Computed values

aqueous-phase scission of the silicon–oxygen bond in SiF$_{3}$-OSiF$_{3}$ (a molecular model for SiO$_{2}$) by the OH⁻ ion, with 3 extra explicit water molecules and 1 M etchant, via an associative route by ωB97M-V/SMD//B3LYP-D4 (remark: this method missed its lab check; the change with temperature is unreliable) → Gibbs energy barrier at 80 °C (largest rise from the reactants or any minimum reached first) 49.3 kJ/mol, log10 of the Eyring rate per bond in s⁻¹ (80 °C, 1 mol/L of etchant) 5.6
breaking of the Si-C bond by H2O attack on SiF$_{3}$-CH$_{3}$ (a molecular model of low-k organosilicate) in aqueous media, no further explicit waters, etchant at 1 mol/L, direct path with no adduct by ωB97M-V/SMD//B3LYP-D4 (remark: this method missed its lab check; the change with temperature is unreliable) → Gibbs energy barrier at 80 °C (largest rise from the reactants or any minimum reached first) 199.7 kJ/mol, log10 of the Eyring rate per bond in s⁻¹ (80 °C, in pure water) -16.7, Gibbs energy barrier at 160 °C (largest rise from the reactants or any minimum reached first) 207.6 kJ/mol, log10 of the Eyring rate per bond in s⁻¹ (160 °C, in pure water) -12.1
reaction Si(OH)$_{3}$-OHf(OH)$_{3}$ + H2O (aqueous Si–O cleavage, Hf silicate cluster model), 3 additional explicit water molecules, pure water, associative mechanism by ωB97M-V/SMD//B3LYP-D4 (remark: this method missed its lab check; the change with temperature is unreliable; the metal has fewer neighbors than in many solids, so may react far more easily than its film; the metal may hold too few waters; forms with a further bridge, which can be much lower, were left out) → Gibbs energy barrier at 80 °C (largest rise from the reactants or any minimum reached first) 76.5 kJ/mol, log10 of the Eyring rate per bond in s⁻¹ (80 °C, in pure water) 1.5, Gibbs energy barrier at 160 °C (largest rise from the reactants or any minimum reached first) 79.1 kJ/mol, log10 of the Eyring rate per bond in s⁻¹ (160 °C, in pure water) 3.4
aqueous cleavage of the Si-O bond of Si(C2H5)(OH)2-OSiH3 (a cluster model of a low-k film or a silane's monolayer) by HF2⁻, with 3 extra explicit water molecules and 1 M etchant, via an associative route by ωB97M-V/SMD//B3LYP-D4 (remark: this method missed its lab check; the change with temperature is unreliable; a lower path may exist) → Gibbs energy barrier at 80 °C (largest rise from the reactants or any minimum reached first) 73.0 kJ/mol, log10 of the Eyring rate per bond in s⁻¹ (80 °C, 1 mol/L of etchant) 2.1
aqueous silicon–oxygen bond hydrolysis facilitated by 1,2-diaminoethane in the Si(CH$_{3}$)$_{3}$–OSiH$_{3}$ cluster representing a low-κ organosilicate, with 3 extra explicit water molecules and 1 M etchant, via an associative route by ωB97M-V/SMD//B3LYP-D4 (remark: this method missed its lab check; the change with temperature is unreliable) → Gibbs energy barrier at 80 °C (largest rise from the reactants or any minimum reached first) 97.6 kJ/mol, log10 of the Eyring rate per bond in s⁻¹ (80 °C, 1 mol/L of etchant) -1.6
the aqueous cleavage of the Si-Sn bond of SiF3-SnH3 (a cluster model of SiGeSn) by OH⁻, 3 further explicit waters, etchant at 1 mol/L, associative path by ωB97M-V/SMD//B3LYP-D4 (remark: this method missed its lab check; the change with temperature is unreliable; rough, as its top isn't a saddle) → Gibbs energy barrier at 80 °C (largest rise from the reactants or any minimum reached first) 45.1 kJ/mol, log10 of the Eyring rate per bond in s⁻¹ (80 °C, 1 mol/L of etchant) 6.2
aqueous cleavage of the B-N bond of B(NH2)(OH)-NHB(NH2)2 (a cluster model of boron nitride) by HF with H3O⁺, 3 extra explicit H2O, [preassociated etchant] = 1 M, associative mechanism by ωB97M-V/SMD//B3LYP-D4 (remark: this method missed its lab check; the change with temperature is unreliable; probably overstates the barrier, as another protonated group would leave first; rough, as its top isn't a saddle) → Gibbs energy barrier at 80 °C (largest rise from the reactants or any minimum reached first) 70.3 kJ/mol, log10 of the Eyring rate per bond in s⁻¹ (80 °C, 1 mol/L of preassociated etchant) 2.5
the aqueous cleavage of the Si-Si bond of Si(OSiH3)3-SiH3 (a cluster model of silicon under its native oxide) by water, 3 further explicit waters, in pure water, associative path by ωB97M-V/SMD//B3LYP-D4 (remark: this method missed its lab check; the change with temperature is unreliable) → Gibbs energy barrier at 80 °C (largest rise from the reactants or any minimum reached first) 123.8 kJ/mol, log10 of the Eyring rate per bond in s⁻¹ (80 °C, in pure water) -5.4, Gibbs energy barrier at 160 °C (largest rise from the reactants or any minimum reached first) 137.6 kJ/mol, log10 of the Eyring rate per bond in s⁻¹ (160 °C, in pure water) -3.6